Formula & Space group & System & Theory & Calculated smallest direct gap [eV] & experiment \\
\hline
kyanite (Al2SiO5) & P-1 & -3% uniaxial strain along [001] & HSE06@PBE & 7.989 & unstrained Al2SiO5 (kyanite, P-1): band gap = 9.4 eV (300 K, normal-incidence specular reflectance) \\